Relaxed structures from a DFT study of an O vacancy near the interface of amorphous Al2O3 on ZnO(11-20)

They can include metastable forms and reference structures, such as a clean host or a free molecule. Learned potentials proposed many of the starting structures, and made any amorphous part.

A reaction's end (Al50H2O138Zn64), relaxed in r2SCAN:
254
Lattice="11.2082 0 0 0 10.4233 0 0 0 24.4161" pbc="T T T"
Zn 7.518 2.716 0.282
O 3.936 7.178 0.515
O 9.678 1.749 0.602
Zn 3.832 5.179 0.634
O 7.561 10.067 0.58
Zn 9.552 10.214 0.592
Zn 1.861 2.641 0.804
O 1.865 4.64 0.77
O 7.555 4.599 0.803
O 9.466 7.297 0.842
Zn 1.988 7.93 0.778
Zn 7.625 7.936 0.813
O 1.994 9.832 0.805
Zn 3.74 0.088 0.934
O 3.778 2.097 0.851
Zn 9.307 5.265 0.954
O 6.722 2.098 2.209
Zn 6.733 0.144 2.287
Zn 10.342 2.54 2.268
O 4.718 4.66 2.307
Zn 6.632 5.204 2.345
O 6.673 7.203 2.348
Zn 4.822 7.819 2.256
O 4.878 9.812 2.336
O 10.384 9.787 2.34
O 1.036 1.986 2.4
Zn 4.879 2.697 2.397
O 10.41 4.535 2.397
O 1.125 7.195 2.434
Zn 10.483 7.832 2.429
Zn 1.029 10.42 2.351
Zn 1.043 5.243 2.495
O 7.641 9.766 3.846
O 3.892 1.981 3.944
O 9.479 1.984 3.95
Zn 7.617 2.647 3.871
O 3.901 7.214 3.896
Zn 7.642 7.784 3.941
Zn 3.887 10.417 3.946
Zn 9.488 0.006 3.961
Zn 2.014 2.596 3.997
O 2.02 4.574 4.046
O 7.57 4.619 4.04
Zn 3.888 5.237 3.995
Zn 9.462 5.163 4.027
O 9.502 7.143 3.988
Zn 2.04 7.844 4.034
O 2.018 9.817 3.979
O 6.702 1.835 5.438
Zn 6.664 10.269 5.448
Zn 4.857 2.608 5.523
O 1.088 1.967 5.617
Zn 10.425 2.6 5.57
O 4.915 4.61 5.552
O 1.11 7.157 5.629
O 6.708 7.263 5.595
Zn 4.812 7.769 5.551
Zn 10.446 7.76 5.594
O 4.795 9.749 5.552
O 10.443 9.749 5.553
Zn 1.092 10.412 5.598
O 10.373 4.571 5.673
Zn 1.049 5.176 5.671
Zn 6.85 5.274 5.764
Zn 7.647 1.897 7.129
O 7.651 9.857 7.149
O 9.553 1.861 7.19
O 3.948 1.96 7.177
Zn 2.065 2.562 7.225
H 5.984 3.169 7.162
H 6.533 3.701 7.159
O 2.071 4.537 7.23
Zn 3.945 5.149 7.196
Zn 9.207 5.155 7.218
O 3.905 7.132 7.177
O 9.509 7.181 7.214
Zn 2.045 7.779 7.246
Zn 7.66 7.843 7.219
O 2.033 9.762 7.204
Zn 9.607 10.272 7.236
Zn 3.902 10.402 7.173
Zn 6.901 5.22 8.554
O 6.742 1.786 8.847
Zn 10.469 2.545 8.797
Zn 4.904 2.575 8.819
O 10.404 4.517 8.751
O 4.956 4.574 8.808
Zn 1.079 5.119 8.834
Zn 4.842 7.729 8.794
Zn 10.479 7.708 8.822
O 4.821 9.709 8.764
Zn 1.115 10.379 8.836
O 1.142 1.937 8.858
O 1.14 7.103 8.87
O 6.736 7.198 8.858
O 10.477 9.695 8.877
Zn 6.693 10.226 8.878
O 7.667 4.489 10.227
O 9.597 1.827 10.428
O 3.979 1.928 10.397
Zn 7.738 2.507 10.36
Zn 3.941 5.127 10.39
O 9.572 7.039 10.428
O 3.949 7.107 10.427
O 7.726 9.641 10.399
O 2.041 9.701 10.409
Zn 3.887 10.364 10.365
Zn 2.109 2.545 10.478
O 2.053 4.533 10.453
Zn 9.555 5.047 10.457
Zn 2.083 7.734 10.465
Zn 7.711 7.679 10.49
Zn 9.588 10.252 10.564
Zn 6.817 5.065 11.921
O 4.933 9.726 11.905
O 6.802 1.821 12.024
Zn 10.645 2.36 12.002
Zn 4.881 7.734 12.046
O 1.317 1.779 12.136
Zn 4.899 2.48 12.062
O 10.543 4.342 12.051
O 4.919 4.498 12.05
Zn 10.475 7.595 12.079
Zn 6.822 10.215 12.082
Zn 1.176 5.084 12.194
O 6.729 7.042 12.23
O 1.23 7.142 12.237
O 10.532 9.579 12.213
Zn 1.202 10.228 12.154
O 8.028 4.118 13.065
O 9.226 6.501 13.199
O 8.079 9.24 13.186
O 2.675 9.398 13.207
O 9.313 1.524 13.405
O 3.743 1.599 13.372
Al 7.768 2.443 13.408
O 2.488 4.167 13.358
O 3.772 6.771 13.398
Al 4.163 10.312 13.493
Al 9.669 4.815 13.622
Al 4.032 5.012 13.553
Al 7.849 7.54 13.576
Al 2.304 7.744 13.582
Al 2.19 2.401 13.743
Al 9.596 9.928 13.904
O 0.573 2.876 14.345
O 0.21 5.536 14.341
O 5.553 9.975 14.44
O 11.104 0.259 14.609
Al 10.398 1.945 14.836
O 6.799 2.003 14.805
O 4.92 4.219 14.838
O 9.944 8.334 14.84
O 9.506 3.706 15.062
Al 11.146 7.061 15.149
O 1.368 8.109 15.09
Al 1.273 4.344 15.302
O 7.514 7.322 15.329
Al 6.795 0.27 15.375
O 8.557 10.386 15.513
O 2.432 0.357 15.728
O 2.723 5.547 15.71
Al 0.992 9.849 15.712
O 2.514 2.984 15.76
Al 6.16 3.221 15.938
Al 3.78 4.155 16.239
O 6.864 4.859 16.249
O 4.963 7.714 16.324
Al 8.97 7.802 16.272
Al 6.296 6.529 16.423
O 10.132 1.827 16.601
O 10.295 6.65 16.64
Al 9.953 3.584 16.773
Al 3.164 1.509 16.855
O 4.653 2.686 16.917
O 0.35 4.366 16.874
Al 3.428 6.745 16.977
O 6.331 0.079 17.059
Al 9.45 0.194 17.086
O 11.09 9.74 17.213
O 7.272 2.75 17.348
O 4.538 5.372 17.463
Al 5.019 9.131 17.619
O 1.72 6.825 17.736
O 8.699 8.795 17.68
O 3.937 0.078 17.862
Al 7.413 4.579 17.915
Al 0.174 5.915 17.983
O 7.187 6.583 18.004
O 9.181 4.436 18.148
Al 7.016 1.265 18.224
O 2.145 1.619 18.433
O 3.87 7.9 18.409
O 8.669 0.743 18.621
O 2.766 4.172 18.884
Al 7.579 8.089 18.873
Al 11.098 9.046 18.868
Al 4.494 4.504 19.036
Al 1.313 3.065 19.111
O 10.68 7.322 19.128
O 6.135 9.108 19.14
Al 2.825 0.16 19.198
O 6.25 4.178 19.232
Al 2.353 7.667 19.154
O 1.627 9.262 19.314
O 10.857 2.394 19.376
O 0.373 4.762 19.407
Al 9.957 3.957 19.744
O 6.277 1.483 19.913
Al 9.671 1.273 20.091
O 10.379 9.961 20.208
O 8.631 2.787 20.318
Al 5.716 10.264 20.441
Al 6.955 3.141 20.519
O 2.175 6.656 20.498
O 8.146 7.733 20.5
Al 9.796 6.965 20.642
Al 2.321 4.82 20.682
O 3.911 10.32 20.661
O 4.186 4.74 20.789
O 1.756 3.056 20.884
O 9.465 5.237 20.91
O 6.867 4.389 21.809
O 11.023 7.62 21.778
O 6.637 9.662 21.832
O 1.374 0.184 22.041
O 10.126 1.197 21.986
Al 10.87 9.957 21.97
Al 5.276 5.092 22.111
O 5.447 6.854 22.143
Al 7.094 7.791 22.114
Al 1.642 1.99 22.221
Al 1.597 7.104 22.154
Al 3.132 10.129 22.342
O 1.83 5.283 22.38
Al 8.639 4.95 22.504
O 2.924 8.289 22.538
O 3.297 1.595 22.728
O 8.459 6.79 22.797
O 8.765 3.319 23.14
Al 10.108 2.288 23.387
Al 4.57 7.935 23.407
O 10.161 9.229 23.442
O 0.667 2.788 23.514
O 4.623 4.187 23.515
O 6.122 1.587 23.637
O 10.297 5.329 23.609
Al 10.221 7.366 23.557
O 4.512 9.824 23.573
Al 6.358 10.175 23.6
Al 4.553 2.41 23.678
Al 0.842 5.093 23.789
O 6.382 8.26 23.806
O 0.872 7 23.926

A reaction's end (Al50H2O138Zn64), relaxed in r2SCAN:
254
Lattice="11.2082 0 0 0 10.4233 0 0 0 24.4161" pbc="T T T"
Zn 7.504 2.703 0.254
O 3.924 7.166 0.512
O 9.67 1.743 0.594
Zn 3.807 5.166 0.607
O 7.55 10.059 0.587
Zn 9.541 10.21 0.593
O 7.528 4.608 0.717
O 3.763 2.086 0.839
Zn 1.847 2.628 0.796
O 1.843 4.628 0.757
O 9.452 7.288 0.848
Zn 1.973 7.923 0.768
Zn 7.615 7.94 0.826
O 1.98 9.823 0.81
Zn 3.727 0.08 0.933
Zn 9.28 5.258 0.949
O 6.702 2.076 2.168
Zn 4.817 7.809 2.247
Zn 6.721 0.119 2.305
Zn 10.324 2.535 2.263
O 4.701 4.641 2.275
Zn 6.609 5.198 2.264
O 4.865 9.797 2.33
O 10.366 9.784 2.346
O 1.014 1.976 2.389
Zn 4.86 2.674 2.394
O 10.369 4.532 2.394
O 1.111 7.198 2.432
O 6.669 7.191 2.362
Zn 10.463 7.829 2.434
Zn 1.015 10.412 2.355
Zn 0.992 5.249 2.458
Zn 7.59 2.604 3.835
O 3.865 1.954 3.929
O 9.46 1.983 3.943
O 7.565 4.583 3.936
Zn 3.797 5.236 3.91
O 3.905 7.207 3.894
O 7.617 9.726 3.87
Zn 9.455 0.002 3.959
Zn 1.997 2.579 3.984
O 1.955 4.558 3.999
Zn 9.441 5.172 4.034
O 9.496 7.15 4.011
Zn 7.614 7.744 3.989
Zn 2.047 7.855 4.02
O 2.01 9.822 3.986
Zn 3.896 10.394 3.957
O 6.648 1.812 5.394
Zn 4.833 2.573 5.533
O 4.705 4.553 5.495
Zn 6.691 10.288 5.512
Zn 1.087 0.011 5.604
O 1.067 1.989 5.62
Zn 10.396 2.587 5.573
Zn 6.608 5.086 5.553
Zn 1.076 5.19 5.641
O 6.715 7.058 5.633
O 1.12 7.168 5.618
Zn 4.846 7.735 5.555
Zn 10.478 7.853 5.564
O 4.814 9.707 5.551
O 10.424 9.829 5.571
O 10.388 4.577 5.665
H 6.858 3.938 6.77
Zn 7.549 2.446 7.044
O 7.644 9.714 7.138
O 3.924 1.95 7.168
O 9.44 1.959 7.192
Zn 2.053 2.581 7.222
O 2.045 4.557 7.234
Zn 3.917 5.164 7.189
O 3.913 7.14 7.187
O 9.618 7.286 7.211
Zn 7.691 7.725 7.238
Zn 2.05 7.788 7.24
O 2.035 9.767 7.196
Zn 3.908 10.39 7.156
Zn 9.499 10.37 7.232
Zn 9.644 5.297 7.322
H 8.076 5.356 7.727
O 6.76 1.872 8.761
Zn 10.461 2.523 8.794
Zn 4.917 2.57 8.756
O 4.934 4.563 8.786
Zn 6.79 5.222 8.783
Zn 4.84 7.789 8.797
O 4.849 9.759 8.757
Zn 6.739 10.308 8.79
Zn 1.124 10.397 8.826
O 1.145 1.951 8.857
O 10.533 4.498 8.876
Zn 1.17 5.153 8.894
O 1.156 7.138 8.885
O 6.707 7.209 8.895
Zn 10.512 7.816 8.859
O 10.463 9.787 8.856
Zn 7.73 2.485 10.347
O 7.684 4.464 10.336
O 9.598 1.845 10.441
O 4.002 1.955 10.376
Zn 3.967 5.138 10.414
O 3.963 7.117 10.427
O 9.572 7.071 10.419
O 2.057 9.724 10.402
O 7.717 9.698 10.368
Zn 3.908 10.394 10.357
Zn 2.125 2.547 10.474
O 2.098 4.537 10.499
Zn 9.559 5.071 10.497
Zn 7.713 7.735 10.488
Zn 2.105 7.76 10.482
Zn 9.588 10.277 10.571
O 4.936 9.737 11.902
O 6.806 1.829 12.026
Zn 10.652 2.374 12.008
Zn 6.831 5.08 12.006
O 1.325 1.791 12.135
Zn 4.905 2.493 12.053
O 10.549 4.35 12.083
O 4.93 4.513 12.071
Zn 10.478 7.603 12.085
Zn 4.889 7.745 12.052
Zn 1.21 10.241 12.148
Zn 6.825 10.224 12.069
Zn 1.181 5.092 12.22
O 6.738 7.062 12.237
O 1.234 7.152 12.243
O 10.541 9.59 12.209
O 8.03 4.123 13.134
O 9.23 6.502 13.195
O 8.09 9.251 13.174
O 2.68 9.408 13.204
O 9.32 1.529 13.414
O 3.752 1.607 13.366
Al 7.771 2.439 13.415
O 2.495 4.172 13.377
O 3.777 6.781 13.403
Al 4.17 10.32 13.491
Al 4.034 5.022 13.572
Al 7.862 7.554 13.58
Al 2.31 7.755 13.586
Al 2.198 2.405 13.742
Al 9.679 4.82 13.652
Al 9.604 9.937 13.905
O 0.587 2.874 14.356
O 0.221 5.541 14.358
O 5.556 9.972 14.439
O 11.111 0.261 14.611
Al 10.407 1.95 14.846
O 6.802 1.998 14.811
O 4.93 4.224 14.849
O 9.95 8.332 14.836
O 9.533 3.707 15.088
O 1.379 8.117 15.096
Al 11.16 7.068 15.161
Al 1.284 4.341 15.315
O 7.522 7.325 15.33
Al 6.798 0.266 15.376
O 8.561 10.381 15.513
O 2.443 0.362 15.723
O 2.735 5.549 15.714
Al 1.001 9.857 15.715
O 2.524 2.987 15.775
Al 6.172 3.222 15.942
Al 3.791 4.156 16.252
O 6.875 4.859 16.255
O 4.972 7.713 16.327
Al 8.978 7.8 16.274
Al 6.304 6.528 16.426
O 10.143 1.817 16.611
O 10.304 6.652 16.645
Al 9.967 3.572 16.797
Al 3.173 1.511 16.857
O 4.666 2.686 16.924
O 0.364 4.359 16.895
Al 3.436 6.746 16.981
O 6.336 0.077 17.06
Al 9.453 0.186 17.088
O 11.095 9.733 17.211
O 7.285 2.751 17.352
O 4.548 5.375 17.469
Al 5.026 9.132 17.619
O 1.724 6.822 17.738
O 8.707 8.794 17.682
O 3.944 0.078 17.862
Al 7.423 4.58 17.921
Al 0.179 5.912 17.994
O 7.196 6.584 18.006
Al 7.019 1.264 18.226
O 9.193 4.44 18.16
O 2.145 1.611 18.428
O 3.873 7.902 18.409
O 8.67 0.739 18.621
O 2.769 4.164 18.87
Al 7.583 8.09 18.874
Al 11.099 9.038 18.865
Al 4.496 4.499 19.037
Al 1.316 3.056 19.102
O 10.68 7.313 19.132
O 6.139 9.107 19.14
Al 2.827 0.154 19.195
O 6.255 4.174 19.235
Al 2.358 7.668 19.154
O 1.628 9.259 19.311
O 10.857 2.393 19.371
O 0.386 4.761 19.426
Al 9.962 3.956 19.757
O 6.279 1.479 19.916
Al 9.673 1.266 20.088
O 10.378 9.953 20.2
O 8.634 2.783 20.317
Al 5.717 10.259 20.442
Al 6.959 3.136 20.522
O 2.175 6.657 20.497
O 8.144 7.731 20.502
Al 9.79 6.963 20.647
Al 2.304 4.817 20.666
O 3.91 10.31 20.659
O 4.176 4.74 20.783
O 1.761 3.043 20.874
O 9.464 5.235 20.919
O 6.861 4.386 21.809
O 11.018 7.633 21.777
O 6.631 9.652 21.836
O 1.368 0.169 22.037
O 10.126 1.18 21.979
Al 10.865 9.933 21.965
Al 5.268 5.086 22.104
O 5.441 6.848 22.142
Al 7.088 7.786 22.117
Al 1.633 1.976 22.209
Al 1.588 7.098 22.151
Al 3.126 10.119 22.339
O 1.808 5.275 22.366
Al 8.628 4.943 22.514
O 2.915 8.279 22.541
O 3.287 1.581 22.72
O 8.458 6.791 22.796
O 8.761 3.299 23.118
Al 10.102 2.273 23.377
Al 4.562 7.926 23.407
O 10.152 9.223 23.448
O 0.659 2.783 23.5
O 4.607 4.174 23.5
O 6.11 1.576 23.621
O 10.279 5.318 23.609
Al 10.208 7.362 23.561
O 4.503 9.814 23.574
Al 6.347 10.165 23.603
Al 4.54 2.398 23.668
Al 0.822 5.074 23.772
O 6.373 8.249 23.812
O 0.857 6.986 23.921

A reaction's end (Al50H2O138Zn64), relaxed in r2SCAN:
254
Lattice="11.2082 0 0 0 10.4233 0 0 0 24.4161" pbc="T T T"
Zn 7.509 2.722 0.276
O 3.93 7.18 0.515
O 9.675 1.753 0.607
Zn 3.823 5.181 0.634
O 7.558 10.071 0.579
Zn 9.549 10.218 0.595
Zn 1.848 2.641 0.806
O 1.855 4.641 0.773
O 7.548 4.602 0.803
O 9.462 7.299 0.844
Zn 1.981 7.932 0.779
Zn 7.623 7.941 0.81
O 1.984 9.835 0.806
Zn 3.731 0.089 0.933
O 3.767 2.099 0.851
Zn 9.302 5.267 0.959
O 6.707 2.091 2.203
Zn 6.725 0.135 2.288
Zn 10.328 2.542 2.28
O 4.714 4.661 2.303
Zn 6.626 5.218 2.344
O 6.67 7.217 2.346
Zn 4.816 7.821 2.255
O 4.869 9.814 2.335
O 10.373 9.791 2.348
O 1.025 1.989 2.406
Zn 4.865 2.699 2.399
O 10.394 4.538 2.412
O 1.117 7.197 2.436
Zn 10.474 7.834 2.434
Zn 1.02 10.422 2.354
Zn 1.028 5.244 2.497
Zn 3.888 0.007 3.949
Zn 7.569 2.65 3.857
O 3.903 7.203 3.896
Zn 7.635 7.786 3.947
O 7.631 9.774 3.856
Zn 9.478 0.016 3.969
O 3.898 1.989 3.956
O 9.46 1.999 3.968
Zn 2.024 2.597 3.99
O 2.021 4.574 4.038
O 7.528 4.64 4.043
Zn 3.888 5.228 3.992
Zn 9.438 5.156 4.046
O 9.493 7.138 3.992
Zn 2.046 7.847 4.027
O 2.021 9.819 3.974
O 6.653 1.837 5.471
Zn 4.808 7.771 5.549
O 10.45 9.748 5.546
Zn 6.654 10.271 5.463
O 1.113 1.96 5.616
Zn 4.852 2.61 5.57
Zn 10.473 2.589 5.591
O 4.888 4.59 5.576
O 1.121 7.168 5.629
O 6.703 7.259 5.596
Zn 10.457 7.765 5.579
O 4.786 9.744 5.55
Zn 1.099 10.403 5.598
H 8.471 3.197 5.698
O 10.408 4.589 5.684
Zn 1.072 5.19 5.665
Zn 6.765 5.267 5.804
H 8.216 3.704 6.203
Zn 7.668 1.92 7.12
O 7.656 9.847 7.148
O 9.603 1.806 7.214
O 3.938 1.945 7.183
Zn 2.068 2.561 7.235
O 2.067 4.535 7.233
Zn 3.93 5.163 7.205
O 3.906 7.14 7.18
O 9.524 7.215 7.219
Zn 7.648 7.832 7.226
O 2.032 9.762 7.209
Zn 9.616 10.242 7.243
Zn 3.903 10.39 7.177
Zn 9.31 5.229 7.273
Zn 2.048 7.782 7.253
Zn 6.906 5.132 8.46
O 6.752 1.841 8.796
Zn 10.482 2.526 8.808
Zn 4.921 2.585 8.768
O 10.428 4.507 8.776
O 4.969 4.555 8.77
O 6.747 7.153 8.848
Zn 4.873 7.724 8.79
Zn 10.498 7.718 8.844
O 4.843 9.708 8.759
Zn 1.124 10.381 8.845
O 1.158 1.937 8.871
Zn 1.101 5.114 8.851
O 1.15 7.097 8.876
O 10.491 9.692 8.894
Zn 6.705 10.259 8.86
O 7.667 4.493 10.201
Zn 7.743 2.521 10.349
O 9.596 1.826 10.435
O 4.008 1.93 10.374
Zn 3.973 5.117 10.373
O 9.575 7.038 10.43
O 3.965 7.096 10.416
O 7.724 9.646 10.38
O 2.061 9.697 10.409
Zn 3.904 10.369 10.355
Zn 2.139 2.541 10.482
O 2.081 4.529 10.456
Zn 9.547 5.047 10.468
Zn 2.104 7.73 10.466
Zn 7.708 7.672 10.464
Zn 9.588 10.251 10.57
Zn 6.83 5.069 11.898
O 4.94 9.723 11.899
O 6.812 1.818 12.009
Zn 10.656 2.361 12.001
Zn 4.909 2.475 12.048
O 10.555 4.343 12.049
O 4.932 4.494 12.042
Zn 4.889 7.73 12.038
O 1.328 1.777 12.133
Zn 10.482 7.595 12.079
Zn 6.829 10.21 12.073
Zn 1.189 5.084 12.19
O 6.738 7.043 12.223
O 1.239 7.141 12.234
O 10.543 9.58 12.212
Zn 1.214 10.226 12.15
O 8.039 4.117 13.047
O 9.233 6.501 13.197
O 8.089 9.24 13.176
O 2.684 9.396 13.207
O 9.319 1.523 13.403
O 3.751 1.598 13.363
Al 7.775 2.442 13.396
O 2.498 4.166 13.354
O 3.78 6.768 13.392
Al 4.042 5.009 13.541
Al 4.172 10.312 13.485
Al 9.677 4.815 13.617
Al 7.855 7.541 13.568
Al 2.312 7.742 13.582
Al 2.198 2.401 13.742
Al 9.603 9.93 13.901
O 0.578 2.878 14.34
O 0.215 5.537 14.34
O 5.561 9.975 14.432
O 11.109 0.261 14.608
Al 10.403 1.947 14.834
O 6.804 2.007 14.796
O 4.925 4.221 14.833
O 9.95 8.336 14.837
O 9.509 3.709 15.058
Al 11.15 7.062 15.147
O 1.373 8.11 15.089
Al 1.276 4.345 15.301
O 7.518 7.326 15.323
Al 6.799 0.274 15.371
O 8.56 10.386 15.509
O 2.435 0.359 15.727
O 2.723 5.548 15.709
Al 0.996 9.85 15.711
O 2.518 2.986 15.756
Al 6.164 3.223 15.93
Al 3.784 4.157 16.234
O 6.865 4.862 16.244
O 4.965 7.716 16.322
Al 8.973 7.805 16.267
Al 6.3 6.534 16.417
O 10.133 1.83 16.598
O 10.297 6.652 16.637
Al 9.952 3.586 16.77
Al 3.167 1.511 16.853
O 4.656 2.687 16.91
O 0.35 4.367 16.873
Al 3.429 6.745 16.976
O 6.332 0.082 17.054
Al 9.451 0.196 17.083
O 11.091 9.742 17.212
O 7.274 2.753 17.343
O 4.538 5.373 17.461
Al 5.02 9.133 17.616
O 1.72 6.826 17.735
O 8.7 8.797 17.677
O 3.939 0.081 17.862
Al 7.412 4.582 17.911
Al 0.174 5.917 17.982
O 7.187 6.586 18
O 9.181 4.438 18.146
Al 7.016 1.268 18.22
O 2.146 1.622 18.431
O 3.87 7.902 18.407
O 8.669 0.746 18.618
O 2.765 4.174 18.885
Al 7.579 8.091 18.87
Al 11.097 9.048 18.867
Al 4.492 4.508 19.036
Al 1.312 3.067 19.11
O 10.679 7.323 19.127
O 6.136 9.111 19.137
Al 2.824 0.162 19.196
O 6.25 4.18 19.23
Al 2.353 7.669 19.153
O 1.627 9.264 19.313
O 10.856 2.395 19.376
O 0.372 4.764 19.405
Al 9.955 3.959 19.743
O 6.276 1.485 19.91
Al 9.669 1.274 20.089
O 10.377 9.963 20.206
O 8.63 2.789 20.317
Al 5.715 10.266 20.438
Al 6.954 3.143 20.517
O 2.174 6.658 20.498
O 8.144 7.734 20.499
Al 9.794 6.967 20.641
Al 2.319 4.822 20.682
O 3.909 10.322 20.659
O 4.184 4.742 20.789
O 1.754 3.058 20.884
O 9.464 5.239 20.911
O 6.864 4.39 21.809
O 11.019 7.625 21.778
O 6.633 9.665 21.831
O 1.371 0.184 22.039
O 10.122 1.197 21.987
Al 10.866 9.956 21.97
Al 5.273 5.093 22.111
O 5.444 6.855 22.143
Al 7.091 7.794 22.113
Al 1.637 1.989 22.219
Al 1.594 7.107 22.153
Al 3.129 10.13 22.34
O 1.825 5.286 22.38
Al 8.637 4.952 22.504
O 2.921 8.291 22.538
O 3.292 1.596 22.727
O 8.456 6.792 22.797
O 8.762 3.321 23.141
Al 10.103 2.288 23.39
Al 4.566 7.937 23.407
O 10.157 9.232 23.444
O 0.663 2.786 23.513
O 4.618 4.189 23.515
O 6.115 1.59 23.638
O 10.291 5.331 23.612
Al 10.216 7.369 23.558
O 4.507 9.826 23.574
Al 6.353 10.178 23.6
Al 4.544 2.412 23.679
Al 0.837 5.098 23.788
O 6.378 8.263 23.805
O 0.867 7.003 23.925
